According to optB88-vdW on rev-vdW-DF2 geometries, an ordered monolayer of the alkyne C10H18 (R-C≡CH → RCC* + ½ H2, R = octyl) on unfunctionalized RuAl(110) (packing density 5.32 molecules/nm², 2 per supercell) (remark: not checked against measurements; r2SCAN+rVV10's magnetism here may be an artefact) has an average reaction energy per adsorbate (uncoated surface and gas as reference, negative = favourable) of -2.81 eV. At the RPBE on rescaled r2SCAN geometries level, an excess carbon atom in a-Ta50Si20N30 (one periodic cell, energetically preferred site, d(Ta) = 2.06, 2.09, 2.23, 2.31, 2.36, 2.44 Å, ZPE-uncorrected) (remark: not checked against measurements; a most stable site has a host atom moved to another place, and a lower one may have been missed; a learned potential made the glass) shows an E_sol per atom at the most stable site, diamond reference of -0.27 eV. At the DFT-r2SCAN level, N on P's site next to a vacancy of Ga in zinc-blende GaP (space group F-43m) (charge -1, C3v symmetry, local vibrational mode: the highest of 2, 2-fold degenerate) (remark: the cell may be too small) shows an isotopic shift in harmonic frequency on replacing the defect's ¹⁴N with ¹⁵N of -19.5 cm^-1. At the r2SCAN ΔSCF on r2SCAN+rVV10 geometries level, a C atom (bonded to 2 H, O and C; C-O 1.47 Å, C-C 1.51 Å; one of 2 alike) of intact adsorbed Si(OEt)4 on Mo(110)-(2×1)-O (θ = 1/2, 3-fold hollow sites) (adsorbed at an areal density of 0.89/nm²) (remark: its lab check passed, but had no case like this; at best metastable, as a reacted form is lower) shows a C 1s binding energy (referenced to the Fermi level, calibrated to one measured line) of 286.44 eV. At the r2SCAN+rVV10//rev-vdW-DF2 level, (CH3)3CNH2 on Ru(0001) with 1.9 chd nm⁻² preadsorbed (1.59 nm² cell, chd: 1,3-cyclohexadiene) (remark: the same calculation in rev-vdW-DF2 missed its lab check on clean surfaces) shows an energy of adsorption (negative = exothermic) of -1.23 eV. According to LAK with a full core hole on r2SCAN geometries, an O atom (of a hydroxyl; neighbours In at 2.21 Å (which has 5 O), In at 2.26 Å (6 O), In at 2.37 Å (6 O); H at 0.966 Å; 0.97 Å from the defect) at interstitial H (charge +1; as a hydroxyl; nearest metals Ga at 2.7 Å, In at 2.8 Å, In at 2.8 Å, In at 2.8 Å and Zn at 2.9 Å) in a-InGaZnO (In:Ga:Zn = 3:1:2) (1 eV smearing, energy calibration from the experimental ZnO peak position) (remark: not checked against measurements; a learned potential made the glass; includes a lasting rearrangement of the glass) has a σ_peak (O K-edge absorption, 1st of 3 peaks) of 1.28 Mb, a peak absorption cross section at the oxygen K edge (2nd peak out of 3) of 0.70 Mb and an oxygen K-edge X-ray absorption cross section at peak 3 of 3 of 0.54 Mb. At the ωB97M-V/SMD//B3LYP-D4 level, the second TS of F⁻-induced Ta–O bond scission in aqueous TaO(OH)2-OTaO(OH)2 (a molecular model of Ta2O5) (6 further explicit waters, etchant at 1 mol/L, a path on which the metal first binds the new group; at this point: H transfer) shows a Wiberg index of the scissile Ta–O bond to the leaving group of 0.61, an IAO net charge q(Ta) of the central atom of 2.02 e and an IAO charge on the leaving O of -0.86 e. At the optB88-vdW//rev-vdW-DF2 level, transfer of the cyclic CCHCHCHCH ligand from adsorbed Rh(cyclo[CCHCHCHCH])(CO)2 to the Rh(100) surface, giving Rh(CO)2* and cyclo[CCHCHCHCH]* (remark: the same calculation in rev-vdW-DF2 missed its lab check; an adsorbate's ring lies on the surface, and has nearly left its metal) shows an activation energy (E_a) relative to the adsorbed reactant state of 0.65 eV. At the RPBE//rev-vdW-DF2 level, the reaction CH3* → CH2* + H* on Si-terminated NiSi2(111) precovered with 5.2 CH3 per nm² (in-plane cell area 1.15 nm²) (remark: not checked against measurements) shows a ΔE_rxn (species adsorbed separately) of 0.97 eV. At the LAK on r2SCAN geometries level, an In atom (bonded to 5 O; to 6 O without the defect; 2.96 Å from the defect) at an O vacancy (charge +2; the missing O was bonded to 4 In; nearest metals In at 1.8 Å, In at 2.4 Å, In at 2.9 Å, In at 3.0 Å and Zn at 3.2 Å) in amorphous In-Zn oxide (In:Zn = 5:1) (remark: such values missed their lab check, which had only other elements; a learned potential made the glass) shows a ¹¹⁵In nuclear quadrupole coupling constant (C_Q) of 163 MHz. According to r2SCAN+rVV10, tetragonal (P42/nmc) Hf0.75Zr0.25O2 with Ti on 6.25% of the cation sites (stress-free, one quasi-random Hf23Zr7Ti2O64 cell) (remark: not checked against measurements; the tetragonal cell is distorted, and is tetragonal only on average; the cell is held, and may deform if free) has an average high-frequency dielectric constant ε_∞ of 4.90. According to rev-vdW-DF2, SiCl4 adsorbed on Si-terminated tetragonal MoSi2(112) precovered with 3.6 (Cp) per nm² (in-plane cell area 1.65 nm²) (remark: this method missed its lab check on clean surfaces; the search may have missed a lower arrangement of the layer; the clean surface's cell may differ in width) has a shift in adsorption energy vs. the clean surface (positive if weaker) of 0.04 eV. At the DFT-r2SCAN level, Pt impurity in tantalum nitride (space group P-6m2) (rich limits from the elemental reference phases or the onset of spontaneous vacancy formation, neglecting secondary compound phases) (remark: not checked against measurements; this route is in doubt) shows an equilibrium E_a for interstitial diffusion from the ground-state site, Ta-rich of 10.22 eV and an equilibrium E_a for interstitial diffusion from the ground-state site, N-rich of 12.88 eV. According to DFT-r2SCAN, grain boundary diffusion of F along the Σ3(111)[1-10] symmetric tilt boundary of fcc Ir (remark: this method missed its lab check) has an E(substitutional F) − E(most stable F state there) of 0.00 eV, an energy of the F_Ir–v_Ir pair above the most favourable F configuration there of 0.10 eV and a relative energy of interstitial F, referenced to the most stable F state there of 2.35 eV. At the RPBE level, a Ga dangling bond (backed by three N) near the interface of SiO2 on the polar faces of Al0.25Ga0.75N (0.6 Å into the Al0.25Ga0.75N from interface 1, the metal face, (0001), of Al0.25Ga0.75N against SiO2, total charge 0, reaction: Ga• + HCl → Ga-Cl + H) (remark: one path at one site in one model; may include a change elsewhere in the stack; not checked against measurements) shows a reaction energy at infinite separation of reactants and products of 0.79 eV. According to optB88-vdW//rev-vdW-DF2, adsorbed AlCl3 on the mixed Al/Ni-terminated (110) surface of NiAl with an ethylcyclopentadienyl (EtCp) precoverage of 3.0 per nm² (in-plane cell area 1.64 nm²) (remark: the same calculation in rev-vdW-DF2 missed its lab check on clean surfaces) has an energy of adsorption (negative = exothermic) of -1.48 eV.